Simulation summary

| Compound | System | Theory | Remark | Hf 4f7/2 CLS relative to the substrate component [eV] |
|---|---|---|---|---|
| clean monoclinic HfO$_{2}$(-111) surface | surface Hf atom (bonded to 6 O; 1.4 Å below the surface's top heavy atom; one of 9 alike) | PBEsol ΔSCF on r2SCAN+rVV10 geometries | its lab check passed, but had no case like this; less sure for a transition metal in a compound | 0.11 |